Computed values

Within PBE, a (001)-oriented surface of rock-salt LaSb (space group Fm3̄m, #225) (9.8 Å film) is found to have a surface energy σ of 0.49 J/m^2.
Experiment gives Zn0.6Mg0.4O (alloy, wurtzite, P63mc) an optical gap of 4.35 eV (film, 298 K, direct-gap plot, excitonic edge, barrier layer, optical transmittance). Within BLYP, rhombohedral Mg₂Zn₃O₅ (space group R3m, #160) is found to have a calculated largest eigenvalue gap in the neighborhood of the Fermi level of 1.495 eV and a calculated E_gap (HOMO-LUMO) of 1.495 eV.